DFT results

Formula & Case & Theory & Remark & Result \\
\hline
a-SiO₂ (4.1 OH/nm²) & reaction Mo(CO)6 → Mo(CO)5* + CO at a full inhibitor layer of CF3COOH (bound by CF3COOH + OH* → C2O2F3* + H2O; 3.4 per nm²), less one molecule per cell,, 1.45 nm² cell & r2SCAN+rVV10 & one patch of a glass that a learned potential made; the slab has a lower form & d(Mo–O) of the reacting pair at the TS 2.97 Å; d(Mo–C) of the reacting pair at the TS 3.17 Å \\
a-Al₂O₃ (7.2 OH/nm²) & reaction Mo(CO)6 → Mo(CO)5* + CO at a full inhibitor layer of 1,2,4-triazole (bound by triazole + OH* → C2H2N3* + H2O; 2.7 per nm²), 1.11 nm² cell & r2SCAN+rVV10 & one patch of a glass that a learned potential made; the slab has a lower form & d(Mo–O) of the reacting pair at the TS 2.75 Å; d(Mo–C) of the reacting pair at the TS 2.74 Å \\
bare W(110) & reaction [C5H7O2]* + MoOCl4 → Cl* + [C5H7O2]MoOCl3* at a full inhibitor layer of acetylacetone (enol) (bound by Hacac → C5H7O2* + ½ H2; 2.7 per nm²), 1.48 nm² cell & r2SCAN+rVV10 & other bonds change too & d(Mo–O) of the reacting pair at the TS 2.10 Å; d(Mo–Cl) of the reacting pair at the TS 3.18 Å; d(Cl–W) of the reacting pair at the TS 2.40 Å \\
Mo(110) (clean surface) & reaction MoO2Cl2 → MoOCl2* + O* at a full inhibitor layer of methanethiol (bound by MeSH → CH3S* + ½ H2; 7.8 per nm²), less one molecule per cell,, 1.54 nm² cell & r2SCAN+rVV10 & the inhibitors move aside, over an unknown barrier & transition-state Mo-O distance of the reacting pairs, shorter of the two 1.96 Å; longer forming-or-breaking Mo-O distance at the TS 2.43 Å \\
Co(0001) (clean surface) & reaction MoO2Cl2 → MoOCl2* + O* at a full inhibitor layer of (dimethylamino)trimethylsilane (bound by SiMe3(NMe2) → SiC5H14N* + ½ H2; 2.0 per nm²), less one molecule per cell,, 1.47 nm² cell & r2SCAN+rVV10 & - & d(Mo–O) of the reacting pair at the TS 3.01 Å; d(Mo–Co) of the reacting pair at the TS 2.81 Å; d(O–Co) of the reacting pair at the TS 1.90 Å \\
bare Ru(0001) & reaction MoO2Cl2 → MoOCl2* + O* at a full inhibitor layer of acetylacetone (enol) (bound by Hacac → C5H7O2* + ½ H2; 2.5 per nm²), 1.57 nm² cell & r2SCAN+rVV10 & the inhibitors move aside, over an unknown barrier & d(Mo–O) of the reacting pair at the TS 2.75 Å; d(Mo–Ru) of the reacting pair at the TS 2.59 Å; d(O–Ru) of the reacting pair at the TS 1.95 Å \\
amorphous Si3N4 with 4.3 NH2 and 4.3 NH per nm² & reaction [C5HF6O2]* + Mo(CO)6 → [C5HF6O2]Mo(CO)5* + CO at a full inhibitor layer of hexafluoroacetylacetone (enol) (bound by Hhfac + NH2* → C5HO2F6* + NH3; 1.7 per nm²), 1.16 nm² cell & r2SCAN+rVV10 & one patch of a glass that a learned potential made; the slab has a lower form & d(Mo–O) of the reacting pair at the TS 2.72 Å; d(Mo–C) of the reacting pair at the TS 2.84 Å \\